intermetallic Mn<sub>3</sub>Pt [Pm-3m] by rMS-RPBEl (remark: not the ground state; doubtful) → average volume per atom 12.1 Å³/atom
Rh2Au4In7Sn [Pm] by HSE06 → computed band-gap energy 0.00 eV
calcium palladium chloride CaPdCl<sub>6</sub> [R-3m] by HSE06+D3 → average volume per atom 29.1 Å³/atom
stannite BeCu<sub>2</sub>SnS<sub>4</sub> by B3LYP → computed min. direct gap 1.469 eV
MgInAsSe [R3m] by LDA → m<sub>e</sub>* 0.05 m0
VHf2SeS5 [Cm], at 1 GPa by HSE06 → net magnetic moment μ 0.11 μB/atom
CBr<sub>3</sub>F<sub>3</sub>Ge [C2/m] by LDA → computed min. direct gap 2.764 eV
Pb<sub>2</sub>CN<sub>2</sub>Cl<sub>2</sub> [C2/m] by GGA-PBEsol → compression modulus 42 GPa
strontium gold selenide SrAuSe<sub>2</sub> [C2/m] by HSE06 (remark: doubtful: the cells may differ in a second way, such as a distortion that only some of them made, so their differences needn't come from the stated change) → E<sub>form</sub> -0.83 eV/atom
Ag2CdSnSTe3 [Cm], Cm order with 50% unlike pairs by evGW0@r2SCAN → computed band-gap energy 0.54 eV
hexagonal WSi2 [P6222], +0.8% uniaxial strain along [1-100] by r²SCAN → length of lattice vector a 4.608 Å, c lattice constant 6.595 Å, mass density 9.900 g/cc, nearest-neighbor distance averaged over all atoms 2.560 Å, smallest first-neighbour distance of tungsten 2.573 Å, longest W bond length in the first coordination shell 2.693 Å; vs observed: unstrained WSi2 (CrSi2 type (C40), P6222): density = 10.12 g/cm³ (X-ray density); unstrained WSi2 (CrSi2 type, hexagonal, P6222): a = 4.614, c = 6.414 Å (300 K)
CuAu-ordered InGaP2 [P-4m2], -2.4% biaxial strain in the (001) plane by GFN1-xTB (tight binding) → E(ε) − E(0) 8.731 meV atom⁻¹, ⟨σ<sub>∥</sub>⟩ (tension positive) -2.474 GPa